Computed values

Crystal & Space group & Theory & Remark & Formation energy [eV per atom] \\
\hline
NaAg₃Cl₂I₂ & C2, no. 5 & LDA+SOC & doubtful: it includes the strain energy of another functional's geometry & -0.73 \\